DFT results

Crystal; System; Theory; Remark; Substrate workfunction (WF) before SAM deposition [eV]
bare Ti(0001) surface; ordered monolayer of the thiol C4H10S (R-SH → RS* + ½ H2, R = butyl), 4.49 molecules per nm², 1 per cell; r2SCAN+rVV10 on rev-vdW-DF2 geometries; "not checked against measurements; r2SCAN+rVV10's magnetism here may be an artefact"; 4.63
bare Al(111) surface; ordered monolayer of the carboxylic acid C13H26O2 (R-COOH → RCOO* + ½ H2, R = dodecyl), 4.84 molecules per nm², 1 per cell; r2SCAN+rVV10 on rev-vdW-DF2 geometries; not checked against measurements; 4.21